clean Mo(110), reaction Mo(CO)6 → Mo(CO)5* + CO* at a full inhibitor layer of methanethiol (bound by MeSH → CH3S* + ½ H2; 7.8 per nm²), less one molecule per cell,, 1.54 nm² supercell | rev-vdW-DF2//r2SCAN+rVV10 (remark: not checked against measurements; from a constrained structure, not a true saddle; other bonds change too; the inhibitors move aside, over an unknown barrier) | transition-state energy (relative to the separated reactants): 1.49 eV | activation barrier (from the adsorbed state): 1.82 eV | shift of the transition-state energy by the inhibitor (inhibited less uninhibited surface, each at its best site): 6.11 eV
one Co atom adsorbed on O-covered TiN(111) (1 ML O at the positions of the next N plane) | RPBE (remark: the same calculation in r2SCAN+rVV10 missed its lab check on metal adatoms; an idealized termination) | adsorption energy from the free atom (negative if bound): -2.074 eV
La3Ta2N6 (space group I4/mmm), r2SCAN structure | PBEsol + Boltzmann transport with a constant mean free path (remark: not checked against measurements) | transverse orbital magnetoresistance Δρ/ρ (averaged over three axes, with field times mean free path at 100 T nm): 1.4 % | transverse orbital magnetoresistance Δρ/ρ (averaged over three axes, with field times mean free path at 1000 T nm): 46 % | longitudinal orbital magnetoresistance Δρ/ρ (averaged over three axes, with field times mean free path at 100 T nm): 0.60 % | longitudinal orbital magnetoresistance Δρ/ρ (averaged over three axes, with field times mean free path at 1000 T nm): 7.5 %
Si (space group Fd-3m), ordered alloy with As on 1 of 16 Si sites, neutral Si15As cell of symmetry F-43m, in tension along [111], other stresses relaxed | DFT (r2SCAN) | true tensile stress (at 1% tensile strain): 1.47 GPa | true tensile stress (at 2.5% tensile strain): 3.66 GPa | true tensile stress (at 5% tensile strain): 7.48 GPa | true tensile stress (at 7.5% tensile strain): 11.1 GPa | true tensile stress (at 10% tensile strain): 14.2 GPa | true tensile stress (at 12.5% tensile strain): 16.3 GPa
splitting of surface-bound N2H4 into 2 surface-bound NH2 fragments on ruthenium(0001) with a pre-existing oxygen coverage of 11.8 atoms per nm², surface cell area 1.02 nm² | harmonic transition-state theory on rev-vdW-DF2 (remark: this method missed its lab check on clean surfaces' barriers; the layer rearranges into a higher form than its reference, and a lower one may exist; any barrier to entering the layer is left out) | log10 of the reaction probability per collision from the gas (300 °C, if the layer doesn't block it): -0.2
amorphous Ga-Zn oxide (Ga:Zn = 5:1), Ga atom (neighbours O at 1.87, 1.87, 1.94 and 1.95 Å; H at 1.68 Å; nearest metal Ga at 2.83 Å; 1.68 Å from the defect) at an O vacancy holding two H (charge 0; as two H on metals; the missing O was bonded to 2 Ga and 2 Zn; nearest metals Zn at 1.8 Å, Ga at 2.0 Å, Ga at 2.1 Å, Zn at 2.3 Å and Ga at 3.3 Å) | LAK ΔSCF on r2SCAN geometries (remark: not checked against measurements; a learned potential made the glass) | core-level Ga 2p binding-energy shift (relative to its element's mean in the defect-free film): -0.22 eV
clean MgO(100) with adsorbed MoCl5, intact molecule, surface coverage 0.71 nm^-2 | r2SCAN+rVV10 (remark: not checked against measurements; a bond of the surface opens) | adsorption energy (negative if bound): -2.87 eV
3R-MoS2 (space group R3m), point defect Nb_Mo | r2SCAN+rVV10 with HSE06 band edges (remark: this method missed its lab check) | highest stable charge: 0.00 e | lowest stable charge: -1 e
vacant O site near the amorphous HfO2/monolayer WSe2 interface, site in the amorphous HfO2 film, 6.3 Å off interface 2, CN = 3 (Hf) | HSE06+D3(BJ) (remark: one site in one model; shallow levels aren't counted; the defect moves or rebonds away from this site; a lower structure may be missing) | stable charge across the gap of monolayer WSe2: 2 e
interstitial O in amorphous In-Ga oxide (In:Ga = 1:2), at a site where it rests at charge 0 as a peroxide ion, with O bonded to Ga at 1.90 Å, Ga at 2.05 Å, and O bonded to Ga at 1.97 Å, Ga at 2.01 Å, Fermi level at the conduction band minimum, against ½O2 | DFT (r2SCAN) (remark: a learned potential made the glass; not checked against measurements, and a related check on crystals missed; one site in one model) | formation energy (charge -2): -1.16 eV
Cu self-adatom at a close-packed step on Cu(100), Ag impurities filling alternate edge positions | DFT-PBEsol (remark: the adatom is metastable, as it's lower once it enters or rearranges the surface; the added element's arrangement is assumed) | energy at the step's foot relative to the terrace: -0.489 eV
amorphous oxide of In and Zn in the atomic ratio 1:2, O atom (bonded to 1 In and 3 Zn; 2.73 Å from the defect) at interstitial H (charge +1; as a hydroxyl; nearest metals Zn at 2.3 Å, Zn at 2.4 Å, In at 2.4 Å, Zn at 2.4 Å and In at 2.8 Å) | HSE06 on r2SCAN geometries (remark: such values missed their lab check; a learned potential made the glass) | quadrupole coupling C_Q of ¹⁷O: 2.33 MHz